Calculated properties

Ni_W point defect in suspended monolayer 2H-WS<sub>2</sub> by dielectric-dependent range-separated hybrid r2SCAN (remark: a charge is only barely stable; such values missed their lab check) -> (1-/2-) level relative to the valence band maximum 2.93 eV, (1-/2-) level's depth below the conduction band minimum 0.00 eV, vacuum-aligned ε(-1/-2) -3.50 eV
CN substituting for Te in freestanding monolayer 2H-MoTe<sub>2</sub> by HSE (remark: such values missed their lab check) -> (1+/0) level relative to the valence band maximum 0.80 eV, (1+/0) level's depth below the conduction band minimum 0.77 eV, vacuum-aligned ε(+1/0) -4.42 eV, (0/1-) level relative to the valence band maximum 1.36 eV, (0/1-) level's depth below the conduction band minimum 0.20 eV, vacuum-aligned ε(0/-1) -3.85 eV
sinoite (Si<sub>2</sub>ON<sub>2</sub>), Ni<sub>i</sub> by r2SCAN with HSE06 band edges (remark: a lower state may be missing; less sure for a partly filled d or f shell; a charge may not be stable; the host's gap may be too narrow) -> (0/1-) level relative to the valence band maximum 4.88 eV, (0/1-) level's depth below the conduction band minimum 1.74 eV, (1-/2-) level relative to the valence band maximum 5.11 eV, (1-/2-) level's depth below the conduction band minimum 1.50 eV
wurtzite GaN [P63mc], Be on Ga's site, net spin 1 μB at charge 0 and 0 μB at charge -1 by DD-r2SCAN (remark: this level is far from its measurements) -> (0/1-) level relative to the valence band maximum 0.73 eV, (0/1-) level's depth below the conduction band minimum 2.96 eV; vs experimental value: GaN (P63mc): defect level above the valence band = 127 meV (for Be, acceptor, Be-implanted and annealed, variable temperature Hall), defect level above the valence band = 150 meV (for Be, acceptor)
rutile GeO<sub>2</sub> [P4<sub>2</sub>/mnm, No. 136], Ta<sub>Ge</sub> by r2SCAN with HSE06 band edges + a polaron self-interaction correction (remark: spin-orbit coupling matters here, and is left out; less sure for a partly filled d or f shell; the host's gap may be too narrow; this method missed its lab check) -> (1+/0) level relative to the valence band maximum 3.23 eV, (1+/0) level's depth below the conduction band minimum 0.53 eV
interstitial Mo inside the layer in free-standing monolayer MoS2 (2H) under 2% biaxial tension by rev-vdW-DF2 (remark: such values missed their lab check) -> (1+/0) level relative to the valence band maximum 0.08 eV, (1+/0) level's depth below the conduction band minimum 1.23 eV, vacuum-aligned ε(+1/0) -5.98 eV, (0/1-) level relative to the valence band maximum 1.69 eV, (0/1-) level's depth below the conduction band minimum -0.38 eV, vacuum-aligned ε(0/-1) -4.37 eV
interstitially incorporated In in amorphous Ta<sub>2</sub>O<sub>5</sub>, mean of per-cell minimum-energy sites by r²SCAN (remark: not checked against measurements; a learned potential made the glass) -> (3+/1+) level relative to the valence band maximum 2.39 eV
HfO<sub>2</sub> [Pca2<sub>1</sub>, No. 29], Pd<sub>i</sub> by G0W0@r2SCAN + r2SCAN relaxation energies (remark: a lower state may be missing; less sure for a partly filled d or f shell; a charge may not be stable; the host's gap may be too narrow; not converged with the cell's size; not checked against measurements) -> (2-/3-) level relative to the valence band maximum 5.80 eV, (3-/4-) level relative to the valence band maximum 5.67 eV
substitutional Se on the Pt site in freestanding 1T-PtSe<sub>2</sub> monolayer by r2SCAN+rVV10 + SOC (remark: such values missed their lab check) -> (1+/0) level relative to the valence band maximum -0.13 eV, (1+/0) level's depth below the conduction band minimum 1.52 eV, vacuum-aligned ε(+1/0) -5.88 eV
tetragonal PbTiO<sub>3</sub>, Cu<sub>i</sub> by DD-RSH-CAM (remark: a lower state may be missing; less sure for a partly filled d or f shell; this method missed its lab check) -> (2+/1+) level relative to the valence band maximum 2.79 eV, (2+/1+) level's depth below the conduction band minimum 1.09 eV
B4 ZnO, As<sub>O</sub> by HSE (remark: the host's gap may be too narrow; not checked against measurements) -> (3+/1+) level relative to the valence band maximum 1.16 eV, (3+/1+) level's depth below the conduction band minimum 1.39 eV, (1+/0) level relative to the valence band maximum 1.32 eV, (1+/0) level's depth below the conduction band minimum 1.22 eV, (0/1-) level relative to the valence band maximum 1.92 eV, (0/1-) level's depth below the conduction band minimum 0.62 eV; vs experimental value: ZnO (P63mc): defect level above the valence band = 164 meV (for As, As-related acceptor, deeper of two, photoluminescence), defect level above the valence band = 115 meV, or 0.115 eV (for As, As-related acceptor, shallower of two, photoluminescence)
S on Ge's site in free-standing monolayer GeS (puckered) by rev-vdW-DF2 (remark: the same atoms are lower as another defect; an unsure charge correction; such values missed their lab check) -> (0/2-) level relative to the valence band maximum 1.11 eV, (0/2-) level's depth below the conduction band minimum 0.54 eV, vacuum-aligned ε(0/-2) -4.04 eV
β-Si<sub>3</sub>N<sub>4</sub>, Re<sub>Si</sub>, total magnetic moment 1 μB for q = +2 and 2 μB for q = +1 by HSE -> (2+/1+) level relative to the valence band maximum 0.78 eV, (2+/1+) level's depth below the conduction band minimum 4.99 eV
an adatom of H on free-standing monolayer 1T-ZrSe2 by r2SCAN+rVV10 + SOC (remark: depends on the cell's size; the same atoms are lower as another defect; such values missed their lab check) -> (0/1-) level relative to the valence band maximum 0.82 eV, (0/1-) level's depth below the conduction band minimum -0.13 eV, vacuum-aligned ε(0/-1) -5.02 eV
zircon-type HfSiO<sub>4</sub>, Zn<sub>Si</sub> by HSE (remark: the host's gap may be too narrow) -> (1-/2-) level relative to the valence band maximum 1.63 eV, (1-/2-) level's depth below the conduction band minimum 5.59 eV
P on S's site in free-standing monolayer MoSSe (Janus 2H) by dielectric-dependent range-separated hybrid r2SCAN (remark: a charge is only barely stable; such values missed their lab check) -> (1+/0) level relative to the valence band maximum 0.07 eV, (1+/0) level's depth below the conduction band minimum 2.52 eV, vacuum-aligned ε(+1/0) -6.26 eV
sphalerite ZnTe, O<sub>Te</sub> by DD-RSH-CAM (remark: spin-orbit coupling matters here, and is left out) -> (0/1-) level relative to the valence band maximum 1.96 eV, (0/1-) level's depth below the conduction band minimum 0.85 eV, (1-/2-) level relative to the valence band maximum 2.36 eV, (1-/2-) level's depth below the conduction band minimum 0.45 eV
monoclinic Ga<sub>2</sub>O<sub>3</sub>, Pb<sub>Ga</sub>, Wyckoff position 4i, 6-fold coordinated by O, average bond length 2.00 Å by G0W0@r2SCAN + r2SCAN relaxation energies (remark: spin-orbit coupling matters here, and is left out; a charge may not be stable; the host's gap may be too narrow; not converged with the cell's size; not checked against measurements) -> (1+/0) level relative to the valence band maximum 3.73 eV, (0/1-) level relative to the valence band maximum 3.60 eV
3C-SiC [F-43m, No. 216], O<sub>C</sub>–v<sub>C</sub> center, charge-state-specific ground-state geometry by r²SCAN (remark: not checked against measurements) -> (1+/0) level relative to the valence band maximum 1.41 eV, rate of change with pressure of E<sub>T</sub> − E<sub>V</sub> for the (+1/0) level 5 meV/GPa, ∂(E<sub>CBM</sub> − ε(+1/0))/∂P -8 meV/GPa
rhombohedral InSe, Mg<sub>i</sub> by r2SCAN+rVV10 with HSE06 band edges + a hydrogenic model with r2SCAN's band mass (remark: a lower state may be missing) -> (2+/1+) level relative to the valence band maximum 1.08 eV, (2+/1+) level's depth below the conduction band minimum 0.08 eV
wurtzite AlN [P6<sub>3</sub>mc, No. 186], Si<sub>N</sub> by HSE (remark: an unsure finite-size correction; the host's gap may be too narrow; not checked against measurements) -> (5+/2+) level relative to the valence band maximum 1.48 eV, (5+/2+) level's depth below the conduction band minimum 4.11 eV
monoclinic ZrO2 [P21/c], Te on O's site, on the O site with 4 Zr neighbours at a mean 2.21 Å, net spin 1 μB at charge +3 and 0 μB at charge +2, in a metastable form at charge +2 by HSE (remark: it has rearranged away from the named sites; one charge is never the lowest (negative U)) -> (3+/2+) level relative to the valence band maximum 2.45 eV, (3+/2+) level's depth below the conduction band minimum 2.84 eV
α-quartz SiO<sub>2</sub>, Na<sub>Si</sub> by r2SCAN with HSE06 band edges (remark: the host's gap may be too narrow; the carriers probably lie mostly on the host's atoms) -> (1+/0) level relative to the valence band maximum 2.64 eV, (1+/0) level's depth below the conduction band minimum 5.15 eV, (0/1-) level relative to the valence band maximum 3.04 eV, (0/1-) level's depth below the conduction band minimum 4.75 eV
substitutional Cr on the Zr site in freestanding 1T-ZrS<sub>2</sub> monolayer by r2SCAN+rVV10 + SOC (remark: such values missed their lab check) -> (2+/1+) level relative to the valence band maximum -0.37 eV, (2+/1+) level's depth below the conduction band minimum 1.86 eV, vacuum-aligned ε(+2/+1) -7.13 eV, (1+/1-) level relative to the valence band maximum 0.05 eV, (1+/1-) level's depth below the conduction band minimum 1.45 eV, vacuum-aligned ε(+1/-1) -6.71 eV